Calculated properties

compound; space group; functional; remark; energy of mixing from Na2BeGeSe4 and Na2BeGeS4 in the I-4 structure [meV/atom]
Na2BeGeSe3S; P1, No. 1; HSE06 hybrid DFT; doubtful: it includes the strain energy of another functional's geometry; 1.166